First-principles data

ωB97M-V//ωB97X-D3(BJ) predicts that the gas-phase dissociation AlH(vinyl)⁻ → AlH⁻ + C2H3 (remark: not checked against measurements) has a dissociation energy (T = 0 K) of 3.27 eV.
ωB97M-V//ωB97X-D3(BJ) predicts that the gas-phase dissociation Ni(CO)2(SMe2)⁺ → Ni(CO)(SMe2)⁺ + CO (remark: not checked against measurements; far from the other functionals; the double hybrid and the other functionals disagree) has a dissociation energy (T = 0 K) of 0.86 eV.
ωB97M-V//ωB97X-D3(BJ) gives the unimolecular decomposition of the free AsBr3 cation to Br + AsBr2⁺ (remark: not checked against measurements) a dissociation energy (T = 0 K) of 1.09 eV.
ωB97M-V//ωB97X-D3(BJ) predicts that the gas-phase dissociation SiCl3(OSiMe3)⁻ → SiCl2(OSiMe3)⁻ + Cl (remark: not checked against measurements) has a dissociation energy (T = 0 K) of 2.57 eV.
ωB97M-V//ωB97X-D3(BJ) gives the gas-phase dissociation i-C3F7CN⁺ (much stretched) → CF3CF(CF2)CN + F⁺ (parent molecule: heptafluoroisobutyronitrile) (remark: not checked against measurements; DFT may falsely share the charge between the ion's pieces) a dissociation energy (T = 0 K) of 10.40 eV.
ωB97M-V//ωB97X-D3(BJ) gives the gas-phase dissociation BOF⁺ → BO + F⁺ (remark: not checked against measurements) a dissociation energy (T = 0 K) of 11.50 eV.
ωB97M-V//ωB97X-D3(BJ) predicts that the gas-phase dissociation Nb(OMe)3⁺ → Nb(OMe)2⁺ + OCH3 (remark: not checked against measurements) has a dissociation energy (T = 0 K) of 4.94 eV.
ωB97M-V//ωB97X-D3(BJ) predicts that the gas-phase fragmentation of SiH$_2$FBr⁺ to Br⁺ and neutral SiH$_2$F (remark: not checked against measurements) has a dissociation energy (T = 0 K) of 5.06 eV.
ωB97M-V//ωB97X-D3(BJ) gives the gas-phase dissociation GeF4(NMe3)⁺ (in loosely held pieces) → GeF4⁺ + NMe3 (remark: not checked against measurements) a dissociation energy (T = 0 K) of 7.14 eV.
ωB97M-V//ωB97X-D3(BJ) gives the gas-phase dissociation P(tBu)Cl2⁺ → PCl2 + tBu⁺ (remark: not checked against measurements) a dissociation energy (T = 0 K) of 0.71 eV.
ωB97M-V//ωB97X-D3(BJ) predicts that the gas-phase dissociation GeMe3(SiH3)⁺ → GeMe3 + SiH3⁺ (remark: not checked against measurements) has a dissociation energy (T = 0 K) of 2.61 eV.
ωB97M-V//ωB97X-D3(BJ) predicts that NH$_2$⁺ formation via neutral loss of CH$_2$ from CH$_2$NH$_2$⁺ in the gas phase (parent molecule: aminomethyl radical) (remark: not checked against measurements) has a dissociation energy (T = 0 K) of 9.27 eV.
ωB97M-V//ωB97X-D3(BJ) predicts that the gas-phase dissociation Ru(C6H6)(chd)⁻ → Ru(C6H6)⁻ + chd (chd: 1,3-cyclohexadiene) (remark: not checked against measurements; more diffuse functions might bind the anion more; the ion is at best metastable) has a dissociation energy (T = 0 K) of 2.47 eV.
ωB97M-V//ωB97X-D3(BJ) gives the gas-phase dissociation Se(NH2)⁻ → Se + NH2⁻ (remark: not checked against measurements) a dissociation energy (T = 0 K) of 3.39 eV.
ωB97M-V//ωB97X-D3(BJ) gives the gas-phase H-loss channel [AlH$_2$(OH$_2$)]⁺ → [AlH(OH$_2$)]⁺ + H (remark: not checked against measurements) a dissociation energy (T = 0 K) of 3.57 eV.
ωB97M-V//ωB97X-D3(BJ) predicts that the gas-phase fragmentation of NbO(OH)⁺ to O⁺ and neutral Nb(OH) (remark: not checked against measurements) has a dissociation energy (T = 0 K) of 13.87 eV.
ωB97M-V//ωB97X-D3(BJ) gives the gas-phase dissociation RuCpH(CO)2⁻ → RuH(CO)2 + Cp⁻ (remark: not checked against measurements; the ion is at best metastable; a dipole-bound anion wouldn't show in this basis) a dissociation energy (T = 0 K) of 2.66 eV.
ωB97M-V//ωB97X-D3(BJ) predicts that the gas-phase dissociation CH2=CMeCOOMe⁻ → CH3C(CH2)CO2⁻ + CH3 (parent molecule: methyl methacrylate) (remark: not checked against measurements; the ion is at best metastable) has a dissociation energy (T = 0 K) of 0.21 eV.
ωB97M-V//ωB97X-D3(BJ) gives the gas-phase dissociation AlH2Ph⁺ → AlHPh + H⁺ (remark: not checked against measurements) a dissociation energy (T = 0 K) of 8.24 eV.
ωB97M-V//ωB97X-D3(BJ) gives the unimolecular decomposition WOCl$_2$⁻ → Cl + WOCl⁻ in vacuum (remark: not checked against measurements; a ground state's spin is unsure) a dissociation energy (T = 0 K) of 4.73 eV.
ωB97M-V//ωB97X-D3(BJ) gives the neutral loss of SeOBr from rearranged gaseous SeO$_2$Br⁺ yielding O⁺ (remark: not checked against measurements) a dissociation energy (T = 0 K) of 7.21 eV.
ωB97M-V//ωB97X-D3(BJ) gives the gas-phase dissociation GeMe2(NMe2)⁻ → GeMe(NMe2)⁻ + CH3 (remark: not checked against measurements) a dissociation energy (T = 0 K) of 2.71 eV.
ωB97M-V//ωB97X-D3(BJ) gives gas-phase cleavage of As(SH)$_2$⁺ into As(SH) and SH with charge retention on SH (remark: not checked against measurements) a dissociation energy (T = 0 K) of 5.51 eV.
ωB97M-V//ωB97X-D3(BJ) gives the unimolecular decomposition of the isolated, weakly bound CH$_2$FCHF⁻ complex to CH$_2$F⁻ and CHF (parent molecule: 1,2-difluoroethyl radical) (remark: not checked against measurements) a dissociation energy (T = 0 K) of 5.61 eV.